Relaxed structures from a DFT study of these cases:
- a Si vacancy with added H near the interface of Si3N4 on Si(001)
- a Si vacancy near the interface of Si3N4 on Si(001)

They can include metastable forms and reference structures, such as a clean host or a free molecule. Learned potentials proposed many of the starting structures, and made any amorphous part.

A periodic cell (H19N72Si162, charge -3), relaxed in r2SCAN:
253
Lattice="11.5491 0 0 0 11.5491 0 0.5542 0.4135 28.1478" pbc="T T T"
N 6.832 3.552 0.01
Si 6.541 8.967 0.042
N 11.374 5.049 0.071
N 6.524 10.655 0.1
H 0.12 5.989 0.308
N 4.018 3.954 0.439
N 4.136 0.243 0.552
Si 9.689 0.473 0.795
Si 9.903 4.581 0.984
Si 9.705 8.482 0.958
Si 2.46 3.482 1.14
Si 5.618 3.816 1.209
Si 2.527 11.537 1.23
Si 2.818 7.739 1.337
Si 5.622 11.432 1.405
Si 5.207 7.84 1.548
Si 9.963 2.387 2.218
Si 2.131 5.68 2.361
Si 9.773 6.413 2.379
Si 5.89 5.814 2.517
Si 9.638 10.22 2.476
Si 5.981 1.934 2.572
Si 2.165 9.653 2.577
Si 2.262 1.823 2.696
Si 5.72 9.69 2.921
Si 8.032 2.168 3.72
Si 0.187 6.052 3.715
Si 0.199 2.148 3.79
Si 7.883 6.048 3.779
Si 0.105 9.877 3.773
Si 3.976 5.778 3.905
Si 7.834 9.845 3.948
Si 4.141 1.94 4.055
Si 3.85 9.727 4.224
Si 0.213 4.104 5.125
Si 7.956 4.076 5.135
Si 0.188 0.219 5.204
Si 7.917 0.268 5.226
Si 0.2 7.92 5.165
Si 4.072 3.929 5.328
Si 7.874 7.885 5.257
Si 3.972 7.699 5.352
Si 4.027 0.119 5.493
Si 9.866 4.04 6.535
Si 9.836 0.168 6.609
Si 2.091 4.007 6.596
Si 6.055 4.026 6.595
Si 5.962 7.822 6.638
Si 9.84 7.845 6.57
Si 2.041 0.174 6.703
Si 6.038 0.177 6.691
Si 2.045 7.817 6.653
Si 9.868 2.131 7.933
Si 2.094 2.121 8.009
Si 6.024 2.128 8.005
Si 2.106 5.9 8.002
Si 6.026 5.916 8.016
Si 9.867 5.932 7.952
Si 2.111 9.746 8.001
Si 6.014 9.752 7.996
Si 9.85 9.759 7.96
Si 4.061 2.114 9.328
Si 7.972 2.126 9.337
Si 4.058 5.912 9.341
Si 4.062 9.745 9.337
Si 0.194 2.11 9.377
Si 0.207 5.897 9.376
Si 7.973 5.92 9.364
Si 0.208 9.725 9.376
Si 7.939 9.729 9.361
Si 7.981 0.167 10.642
Si 4.071 11.699 10.64
Si 4.061 4.013 10.738
Si 4.07 7.819 10.74
Si 0.231 11.694 10.673
Si 0.23 4.016 10.781
Si 7.984 4.016 10.766
Si 0.234 7.795 10.772
Si 7.965 7.812 10.774
Si 6.029 0.187 11.932
Si 9.881 11.639 12.039
Si 2.163 11.716 12.017
Si 6.006 4.044 12.067
Si 6.002 7.775 12.105
Si 2.161 4.011 12.155
Si 9.899 3.957 12.18
Si 2.164 7.814 12.155
Si 9.889 7.797 12.176
Si 6.014 2.085 13.328
Si 6.116 9.815 13.254
Si 10.016 1.945 13.447
Si 2.118 9.825 13.399
Si 2.195 2.043 13.45
Si 9.981 9.771 13.485
Si 2.175 5.899 13.609
Si 5.924 5.871 13.587
Si 9.836 5.873 13.581
Si 4.177 9.944 14.497
Si 7.975 1.944 14.575
Si 7.975 9.702 14.696
Si 4.143 2.176 14.774
Si 0.381 1.791 14.925
Si 7.859 5.799 14.94
Si 11.768 5.886 14.955
Si 0.314 9.927 14.963
Si 4.043 5.897 15.14
Si 4.105 8.216 15.978
Si 8.054 11.652 15.987
Si 4.29 11.757 15.983
Si 7.886 3.688 16.096
Si 11.682 3.791 16.061
Si 7.791 7.834 16.154
Si 11.801 7.909 16.186
Si 3.967 3.742 16.589
H 3.112 11.77 16.892
Si 0.651 11.684 16.961
H 9.652 9.768 17.192
Si 9.807 3.105 17.306
Si 9.746 8.271 17.331
Si 2.218 8.734 17.267
Si 9.85 0.624 17.394
Si 5.912 8.519 17.448
Si 6.188 11.66 17.376
Si 6.155 3.196 17.624
Si 1.654 3.223 17.708
N 1.621 10.304 17.976
N 6.102 10.107 18.195
N 1.118 1.601 18.307
N 6.296 1.53 18.452
N 2.785 7.515 18.464
N 5.673 7.374 18.738
H 6.374 6.641 18.787
N 9.776 4.006 18.879
N 6.628 4.329 18.933
N 1.303 4.508 18.935
H 11.588 7.264 18.858
H 6.815 10.033 18.933
N 3.989 5.141 19.406
Si 4.164 6.875 19.351
Si 1.373 7.414 19.452
Si 9.808 11.154 19.526
Si 9.737 8.708 19.644
N 11.01 9.893 19.649
Si 8.201 4.065 19.666
Si 1.152 10.206 19.671
Si 11.299 4.257 19.75
Si 0.608 1.366 19.991
Si 5.332 4.317 20.15
N 8.599 10.044 20.14
Si 6.389 1.69 20.195
Si 2.433 4.948 20.21
N 10.534 0.838 20.423
N 1.714 8.833 20.426
H 9.918 1.63 20.575
N 7.787 2.625 20.628
N 0.427 2.918 20.647
N 5.068 2.716 20.665
N 1.725 6.412 20.746
N 1.553 11.587 20.702
H 3.957 10.261 20.842
N 9.202 7.747 21.01
N 8.356 5.051 21.088
N 4.141 7.213 21.147
H 6.016 8.62 21.117
N 10.929 5.092 21.266
N 5.95 0.572 21.49
Si 2.568 7.801 21.457
N 5.734 5.111 21.641
H 6.482 5.791 21.58
Si 8.252 9.189 21.618
Si 9.557 6.15 21.682
N 3.031 4.423 21.774
N 6.527 9.197 21.786
N 3.927 10.43 21.848
Si 11.209 3.507 22.031
Si 8.249 3.601 21.998
Si 4.841 1.812 22.123
Si 2.579 11.512 22.145
Si 4.242 5.741 22.171
N 3.125 1.605 22.326
Si 5.635 10.591 22.281
N 9.742 2.819 22.397
H 11.525 8.8 22.448
Si 2.462 3.14 22.793
H 10.959 11.622 22.776
N 11.261 7.997 23.01
N 2.366 8.125 23.05
N 0.784 3.068 23.203
N 8.905 9.54 23.233
N 9.271 6.414 23.424
N 7.939 3.817 23.717
N 2.043 10.876 23.748
N 8.185 0.96 23.842
N 5.401 2.053 23.785
Si 9.781 8.093 23.816
N 10.844 11.541 23.789
Si 9.067 2.432 23.907
N 4.183 5.98 23.884
Si 1.073 7.463 23.877
N 6.001 10.852 23.988
N 1.325 5.822 24.063
H 4.388 7.95 24.21
Si 9.186 11.091 24.161
N 3.052 3.557 24.334
Si 2.626 9.29 24.258
Si 6.548 0.905 24.424
H 0.56 5.313 24.497
Si 8.359 5.333 24.478
Si 2.792 5.229 24.716
N 4.257 8.856 24.651
Si 0.76 11.565 24.742
Si 11.953 2.768 24.825
N 7.011 6.316 24.866
Si 4.429 2.818 25.036
Si 5.458 5.665 24.989
N 10.246 2.527 25.07
N 1.372 8.466 25.272
Si 5.518 9.788 25.266
N 1.265 1.507 25.511
N 10.072 8.415 25.535
N 5.203 4.161 25.758
N 8.777 10.853 25.838
N 11.917 4.108 25.886
N 9.085 4.899 26.007
N 11.868 10.736 26.12
N 6.549 1.031 26.169
Si 10.279 3.74 26.248
Si 11.641 9.057 26.233
N 3.898 1.75 26.285
N 6.953 8.855 26.255
Si 8.79 9.24 26.338
Si 6.737 7.096 26.424
N 2.784 5.356 26.458
N 5.158 6.541 26.541
N 4.713 10.599 26.5
Si 2.281 1.734 26.921
Si 7.975 0.406 27.018
Si 5.01 0.654 26.983
Si 4.413 5.08 27.048
H 4.018 10.055 26.993
Si 1.392 4.593 27.144
H 10.241 3.274 27.63
Si 8.561 5.106 27.681
N 7.763 6.603 27.662
Si 11.975 11.094 27.807
N 9.015 1.341 27.881
N 2.04 3.2 27.913
N 8.822 9.02 28.046
N 11.583 9.261 27.997
N 2.02 11.9 27.973
H 7.729 2.999 28.107
H 8.344 7.334 28.063
H 2.981 8.33 28.053

A periodic cell (H19N72Si162, charge -2, net moment 1 μB), relaxed in r2SCAN:
253
Lattice="11.5491 0 0 0 11.5491 0 0.5542 0.4135 28.1478" pbc="T T T"
N 6.864 3.537 0.026
Si 6.56 8.951 0.029
N 11.401 5.033 0.101
N 6.557 10.639 0.117
H 0.122 5.989 0.296
N 4.039 3.932 0.464
N 4.158 0.225 0.569
Si 9.715 0.46 0.789
Si 9.917 4.569 0.979
Si 9.718 8.475 0.959
Si 2.482 3.456 1.145
Si 5.643 3.799 1.211
Si 2.55 11.516 1.232
Si 2.824 7.721 1.326
Si 5.648 11.414 1.406
Si 5.219 7.834 1.542
Si 9.969 2.37 2.213
Si 2.134 5.661 2.347
Si 9.774 6.397 2.378
Si 5.891 5.808 2.508
Si 9.639 10.206 2.479
Si 5.997 1.915 2.573
Si 2.173 9.634 2.573
Si 2.272 1.8 2.702
Si 5.724 9.678 2.925
Si 8.041 2.157 3.724
Si 0.192 6.053 3.703
Si 0.206 2.143 3.784
Si 7.88 6.047 3.774
Si 0.109 9.878 3.765
Si 3.976 5.768 3.892
Si 7.834 9.844 3.95
Si 4.151 1.924 4.054
Si 3.85 9.729 4.219
Si 0.196 4.101 5.109
Si 7.941 4.072 5.118
Si 0.181 7.922 5.145
Si 0.176 0.218 5.193
Si 7.904 0.264 5.227
Si 7.863 7.883 5.244
Si 4.058 3.92 5.304
Si 3.961 7.697 5.323
Si 4.016 0.116 5.493
Si 9.845 4.047 6.516
Si 9.822 0.17 6.601
Si 2.075 4.022 6.568
Si 6.033 4.021 6.564
Si 2.035 7.839 6.621
Si 5.943 7.832 6.606
Si 9.823 7.853 6.554
Si 2.025 0.194 6.691
Si 6.023 0.178 6.686
Si 9.831 2.139 7.919
Si 9.837 5.938 7.931
Si 2.055 2.143 7.993
Si 5.993 2.135 7.986
Si 2.071 5.922 7.967
Si 5.987 5.922 7.963
Si 2.083 9.76 7.983
Si 5.986 9.751 7.98
Si 9.822 9.761 7.955
Si 4.026 2.141 9.304
Si 7.93 2.133 9.32
Si 4.029 5.945 9.294
Si 7.917 5.932 9.303
Si 11.728 5.921 9.347
Si 7.901 9.732 9.344
Si 4.036 9.768 9.316
Si 11.703 2.136 9.358
Si 11.731 9.737 9.361
Si 4.036 0.175 10.613
Si 7.915 0.171 10.618
Si 11.737 0.163 10.643
Si 4.023 4.057 10.69
Si 7.906 4.053 10.709
Si 4.037 7.836 10.706
Si 7.902 7.801 10.726
Si 11.736 4.046 10.751
Si 11.747 7.808 10.757
Si 5.975 0.204 11.939
Si 2.123 0.193 11.98
Si 5.949 4.058 12.043
Si 9.822 11.661 11.99
Si 9.814 4.049 12.096
Si 2.134 4.058 12.106
Si 2.141 7.829 12.132
Si 5.959 7.798 12.084
Si 9.812 7.788 12.114
Si 9.841 2.045 13.298
Si 5.897 2.11 13.331
Si 6.022 9.825 13.264
Si 2.178 2.091 13.378
Si 2.127 9.844 13.357
Si 9.848 9.754 13.391
Si 2.162 5.918 13.597
Si 5.9 5.888 13.551
Si 9.805 5.91 13.575
Si 7.876 1.993 14.546
Si 11.766 2.012 14.633
Si 4.122 10.026 14.575
Si 7.896 9.739 14.692
Si 4.054 2.106 14.823
Si 11.767 9.828 14.761
Si 7.824 5.826 14.922
Si 11.759 5.927 14.952
Si 4.05 5.873 15.11
Si 4.148 8.176 15.929
Si 7.887 11.709 15.97
Si 7.867 3.722 16.09
Si 11.713 3.828 16.081
Si 7.786 7.851 16.15
Si 3.939 11.755 16.147
Si 11.759 11.764 16.105
Si 11.86 7.96 16.219
Si 3.949 3.747 16.579
H 9.639 9.786 17.109
Si 9.754 0.692 17.287
Si 9.81 3.157 17.284
Si 9.765 8.299 17.296
Si 5.99 11.679 17.343
Si 2.393 8.575 17.369
Si 5.902 8.504 17.454
Si 6.141 3.195 17.631
H 2.312 10.921 17.74
Si 1.71 3.276 17.77
N 6.078 10.107 18.154
N 2.201 10.058 18.279
N 6.262 1.529 18.446
N 1.353 1.784 18.471
N 2.753 7.353 18.554
N 5.648 7.346 18.736
H 6.357 6.618 18.771
H 6.84 10.084 18.842
N 9.798 4.001 18.882
N 6.635 4.319 18.94
N 1.296 4.603 18.948
H 11.559 7.204 18.937
Si 4.17 6.804 19.404
N 11.147 9.919 19.442
Si 9.951 11.192 19.425
N 4.003 5.078 19.461
Si 1.344 7.314 19.557
Si 9.848 8.739 19.599
Si 8.217 4.062 19.66
Si 1.283 10.158 19.749
Si 11.327 4.258 19.774
Si 0.747 1.423 19.999
N 8.757 10.09 20.111
Si 6.404 1.677 20.197
Si 5.359 4.286 20.184
N 10.651 0.864 20.343
Si 2.437 4.892 20.268
H 10.019 1.635 20.531
N 7.806 2.622 20.624
N 1.619 8.734 20.557
N 5.092 2.693 20.697
N 0.486 2.963 20.714
N 1.612 11.56 20.754
N 1.74 6.337 20.858
H 3.991 10.226 20.867
N 9.302 7.779 20.981
H 6.135 8.672 21.021
N 8.368 5.06 21.078
N 4.16 7.168 21.187
N 10.927 5.1 21.288
N 5.987 0.562 21.508
Si 2.581 7.734 21.524
H 6.499 5.781 21.599
Si 8.352 9.232 21.573
N 5.771 5.081 21.676
Si 9.573 6.164 21.665
N 6.624 9.224 21.726
N 3.074 4.373 21.826
N 3.98 10.393 21.877
Si 8.271 3.606 21.991
Si 4.871 1.793 22.146
Si 11.229 3.527 22.07
Si 4.271 5.695 22.202
Si 2.632 11.481 22.18
Si 5.692 10.573 22.273
N 3.16 1.575 22.379
N 9.762 2.814 22.401
H 11.593 8.702 22.397
Si 2.483 3.106 22.834
H 11.009 11.62 22.788
N 11.31 7.988 23.058
N 2.418 8.081 23.118
N 0.8 3.063 23.247
N 8.959 9.556 23.222
N 9.264 6.438 23.409
N 7.962 3.826 23.717
N 5.433 2.036 23.813
Si 9.812 8.1 23.809
N 2.089 10.846 23.79
N 10.885 11.549 23.801
N 8.213 0.955 23.857
Si 9.083 2.435 23.908
N 4.208 5.946 23.917
Si 1.107 7.439 23.928
N 6.046 10.824 23.994
N 1.347 5.797 24.109
H 4.427 7.93 24.235
Si 9.226 11.093 24.162
Si 2.664 9.261 24.302
Si 6.578 0.884 24.43
N 3.07 3.527 24.38
H 0.578 5.282 24.523
Si 8.377 5.345 24.468
Si 2.817 5.201 24.742
N 4.296 8.826 24.697
Si 0.796 11.544 24.755
Si 11.963 2.743 24.854
N 7.027 6.311 24.889
Si 5.482 5.641 25.014
N 10.252 2.518 25.087
Si 4.458 2.798 25.059
N 1.409 8.439 25.328
Si 5.552 9.776 25.275
N 1.281 1.487 25.541
N 10.095 8.399 25.544
N 5.234 4.138 25.791
N 8.809 10.841 25.847
N 11.93 4.081 25.924
N 9.107 4.912 26.007
N 11.881 10.719 26.133
N 6.574 1.008 26.182
Si 11.661 9.04 26.246
N 3.921 1.732 26.313
Si 10.286 3.737 26.252
N 6.981 8.843 26.282
Si 8.821 9.229 26.342
Si 6.756 7.079 26.443
N 2.808 5.333 26.491
N 4.751 10.58 26.522
N 5.183 6.519 26.576
Si 2.303 1.717 26.934
Si 5.036 0.636 26.993
H 4.021 10.046 26.974
Si 8.001 11.939 27.019
Si 4.437 5.059 27.068
Si 1.412 4.574 27.165
H 10.213 3.274 27.636
Si 8.58 5.098 27.676
N 7.776 6.591 27.695
Si 11.996 11.078 27.809
N 9.029 1.326 27.9
N 2.054 3.179 27.943
H 2.993 8.315 28.044
N 11.604 9.252 28.018
N 2.038 11.88 27.99
H 7.759 2.983 28.114
H 8.378 7.322 28.066
N 8.845 9.004 28.055

A periodic cell (H19N72Si162, charge -2, net moment 1 μB), relaxed in r2SCAN:
253
Lattice="11.5491 0 0 0 11.5491 0 0.5542 0.4135 28.1478" pbc="T T T"
N 6.865 3.535 0.025
Si 6.564 8.95 0.028
N 11.404 5.028 0.095
N 6.56 10.638 0.116
H 0.117 5.988 0.281
N 4.041 3.929 0.464
N 4.161 0.227 0.569
Si 9.717 0.46 0.791
Si 9.92 4.564 0.977
Si 9.72 8.474 0.96
Si 2.482 3.457 1.143
Si 5.644 3.799 1.211
Si 2.551 11.518 1.23
Si 2.823 7.722 1.324
Si 5.65 11.414 1.405
Si 5.219 7.834 1.539
Si 9.969 2.369 2.214
Si 2.132 5.661 2.344
Si 9.774 6.395 2.374
Si 5.89 5.808 2.507
Si 9.638 10.205 2.479
Si 5.997 1.916 2.574
Si 2.171 9.636 2.57
Si 2.271 1.802 2.701
Si 5.722 9.678 2.924
Si 8.04 2.159 3.725
Si 0.19 6.054 3.701
Si 0.205 2.144 3.786
Si 7.879 6.048 3.772
Si 0.108 9.88 3.764
Si 3.973 5.77 3.889
Si 7.832 9.846 3.95
Si 4.149 1.927 4.053
Si 3.847 9.731 4.217
Si 0.192 4.104 5.11
Si 7.938 4.075 5.119
Si 0.178 7.924 5.143
Si 0.173 0.219 5.194
Si 7.9 0.265 5.227
Si 7.86 7.884 5.243
Si 4.054 3.923 5.303
Si 3.957 7.699 5.321
Si 4.011 0.118 5.492
Si 9.84 4.052 6.519
Si 9.818 0.173 6.601
Si 2.071 4.025 6.569
Si 6.028 4.025 6.565
Si 2.031 7.842 6.62
Si 5.939 7.835 6.604
Si 9.82 7.857 6.554
Si 2.021 0.196 6.692
Si 6.018 0.179 6.686
Si 9.825 2.143 7.92
Si 9.831 5.945 7.934
Si 2.05 2.145 7.993
Si 5.986 2.138 7.985
Si 2.066 5.926 7.968
Si 5.98 5.927 7.963
Si 2.078 9.762 7.984
Si 5.981 9.753 7.981
Si 9.817 9.764 7.957
Si 4.02 2.143 9.305
Si 7.921 2.137 9.319
Si 4.022 5.948 9.296
Si 7.907 5.944 9.306
Si 11.723 5.925 9.348
Si 7.896 9.736 9.345
Si 4.03 9.769 9.318
Si 11.698 2.138 9.358
Si 11.726 9.739 9.362
Si 4.029 0.177 10.614
Si 7.907 0.176 10.619
Si 11.732 0.166 10.644
Si 4.015 4.059 10.691
Si 7.896 4.06 10.703
Si 4.03 7.838 10.709
Si 7.89 7.811 10.735
Si 11.731 4.049 10.751
Si 11.74 7.812 10.759
Si 5.967 0.21 11.941
Si 2.117 0.19 11.983
Si 5.942 4.069 12.042
Si 9.815 11.663 11.989
Si 2.128 4.056 12.109
Si 9.802 4.054 12.087
Si 2.134 7.828 12.134
Si 5.945 7.817 12.097
Si 9.806 7.791 12.119
Si 5.892 2.121 13.326
Si 9.836 2.053 13.288
Si 5.994 9.846 13.288
Si 2.175 2.088 13.382
Si 2.115 9.842 13.363
Si 9.835 9.758 13.393
Si 2.15 5.916 13.598
Si 5.895 5.899 13.553
Si 9.799 5.905 13.574
Si 7.872 1.994 14.537
Si 11.757 1.983 14.629
Si 4.09 10.041 14.608
Si 7.883 9.74 14.695
Si 4.056 2.09 14.827
Si 11.752 9.785 14.759
Si 7.82 5.836 14.925
Si 11.748 5.918 14.955
Si 4.044 5.907 15.104
Si 4.117 8.192 15.961
Si 7.865 11.713 15.965
Si 7.87 3.723 16.08
Si 11.711 3.804 16.076
Si 11.754 11.72 16.084
Si 0.322 7.936 16.236
Si 7.782 7.859 16.159
Si 3.881 11.769 16.201
Si 3.988 3.781 16.54
H 9.651 9.776 17.112
Si 9.748 0.666 17.278
Si 9.807 3.143 17.282
Si 9.77 8.287 17.298
Si 5.967 11.685 17.346
Si 2.377 8.667 17.413
Si 5.895 8.512 17.456
Si 6.151 3.2 17.632
Si 1.792 3.399 17.729
H 2.012 1.061 18.07
N 2.091 10.111 18.205
N 6.078 10.117 18.155
N 6.259 1.538 18.445
N 1.59 1.847 18.571
N 2.778 7.375 18.554
N 5.661 7.361 18.747
H 6.389 6.654 18.804
H 6.849 10.097 18.834
N 9.8 4.005 18.875
N 6.639 4.324 18.94
N 1.304 4.604 18.945
H 11.587 7.231 18.946
Si 4.179 6.818 19.403
Si 9.955 11.171 19.419
N 4.01 5.085 19.458
N 11.138 9.905 19.493
Si 1.374 7.371 19.558
Si 9.846 8.732 19.605
Si 8.218 4.065 19.658
Si 1.306 10.143 19.681
Si 11.323 4.282 19.762
Si 0.781 1.407 20.067
N 8.746 10.092 20.114
Si 6.407 1.679 20.195
Si 5.363 4.29 20.184
N 10.671 0.89 20.272
Si 2.448 4.917 20.271
H 10.041 1.674 20.402
N 7.814 2.62 20.615
N 1.637 8.763 20.595
N 5.099 2.696 20.699
N 0.49 2.97 20.68
N 1.743 6.356 20.848
N 1.618 11.554 20.753
H 3.99 10.207 20.873
N 9.296 7.776 20.987
H 6.137 8.675 21.018
N 8.376 5.057 21.076
N 4.17 7.168 21.194
N 10.934 5.101 21.28
N 5.992 0.562 21.505
Si 2.593 7.744 21.533
H 6.502 5.786 21.598
Si 8.351 9.23 21.576
N 5.779 5.081 21.676
Si 9.574 6.165 21.667
N 6.623 9.219 21.732
N 3.075 4.381 21.823
N 3.987 10.39 21.879
Si 8.279 3.6 21.985
Si 4.877 1.791 22.145
Si 11.235 3.524 22.052
Si 4.28 5.701 22.204
Si 2.639 11.472 22.18
Si 5.697 10.572 22.273
N 3.164 1.573 22.373
N 9.772 2.807 22.388
H 11.606 8.682 22.372
Si 2.494 3.107 22.83
H 11.024 11.576 22.788
N 11.321 7.992 23.059
N 2.436 8.066 23.133
N 0.808 3.055 23.226
N 8.961 9.553 23.223
N 9.273 6.434 23.41
N 7.975 3.82 23.71
N 5.437 2.034 23.811
Si 9.82 8.1 23.806
N 2.094 10.84 23.79
N 10.89 11.54 23.8
N 8.22 0.953 23.854
Si 9.095 2.43 23.898
N 4.217 5.941 23.919
Si 1.113 7.437 23.93
N 6.052 10.824 23.994
N 1.351 5.794 24.108
H 4.436 7.93 24.241
Si 9.229 11.088 24.161
Si 2.672 9.256 24.308
Si 6.584 0.884 24.43
N 3.074 3.526 24.377
H 0.584 5.279 24.525
Si 8.386 5.34 24.466
Si 2.822 5.201 24.74
N 4.303 8.824 24.706
Si 11.974 2.742 24.84
Si 0.801 11.539 24.755
N 7.035 6.305 24.889
Si 5.49 5.636 25.015
N 10.264 2.514 25.075
Si 4.463 2.795 25.058
N 1.413 8.436 25.333
Si 5.56 9.776 25.277
N 1.288 1.485 25.532
N 10.101 8.398 25.543
N 5.239 4.133 25.791
N 8.813 10.84 25.846
N 11.94 4.077 25.913
N 9.114 4.901 26.005
N 11.886 10.718 26.135
N 6.579 1.009 26.181
Si 10.297 3.729 26.246
Si 11.666 9.039 26.248
N 3.925 1.73 26.31
N 6.986 8.841 26.281
Si 8.825 9.227 26.341
Si 6.764 7.076 26.442
N 2.813 5.331 26.488
N 4.759 10.58 26.523
N 5.191 6.514 26.576
Si 2.306 1.715 26.93
Si 5.041 0.637 26.993
H 4.032 10.044 26.977
Si 8.005 11.938 27.019
Si 4.442 5.056 27.068
Si 1.417 4.572 27.159
H 10.234 3.267 27.63
Si 8.585 5.092 27.674
N 7.787 6.588 27.691
Si 11.999 11.077 27.811
N 9.034 1.326 27.898
N 2.058 3.177 27.939
H 2.993 8.317 28.042
N 11.606 9.252 28.02
N 2.041 11.88 27.988
H 7.758 2.981 28.114
H 8.387 7.318 28.064
N 8.848 9.004 28.055
